DFT results

With HSE, we obtain for the point defect Co_Ti in tetragonal SrTiO₃ in I4/mcm (charge +1, spin 1, about C1 symmetry, nucleus: Sr with 12 O at 2.66 to 2.87 Å, 3.33 Å from the atom with the most spin, mean of 3 alike) (remark: a lower, rearranged state exists; some of the distortion may be the host's own) a quadrupole coupling eQVzz/h of ⁸⁷Sr of 5.44 MHz, a field-gradient asymmetry η of 0.72, a net spin on the atom (in its Voronoi cell) of 0.002 electrons, a net s spin on the atom (in its PAW sphere) of 0.001 electrons, a net p spin on the atom (in its PAW sphere) of 0.001 electrons and a net d spin on the atom (in its PAW sphere) of 0.001 electrons.